Within Boltzmann equation in r²SCAN, cubic Ti<sub>3</sub>SiO<sub>8</sub> (P-43m, no. 215) is found to have a share of the lattice thermal conductivity that is tunnelling between modes at 300 K by the Boltzmann equation in r2SCAN of 26.71 %, a ratio of the best direction's lattice thermal conductivity to the worst's at 300 K by the Boltzmann equation in r2SCAN of 1.00, a lattice thermal conductivity in its worst direction at 300 K by the Boltzmann equation in r2SCAN of 3.75 W/(m K), a mean width of the phonons, as a share of their frequency, at 300 K by the Boltzmann equation in r2SCAN of 4.63 %, a mean lattice thermal conductivity at 300 K by the Boltzmann equation in r2SCAN of 3.75 W/(m K) and a mean lattice thermal conductivity in r2SCAN at 300 K in grains of 20 nm of 3.12 W/(m K).